We ran DFT (r2SCAN) on Hf₂Co₂SnSb (P321) and found that its shear modulus is 72 GPa and its Young's modulus is 186 GPa.
We ran r2SCAN with the coupling to phonons on Ti2Nb2C3Cl2 (R-3m) and found that its Sommerfeld coefficient γ in r2SCAN, with any correction for spin-orbit coupling is 15.05 mJ/(mol K²).
We ran DFT (r2SCAN) on RuSi₃ (P6₃/mmc) and found that its volume is 14.2 Å³/atom.
We ran DD-r2SCANH with spin-orbit coupling on CdBe3Te4 (P-4m2) and found that its excess of the least direct gap over the band gap by DD-r2SCANH is 0.02 eV.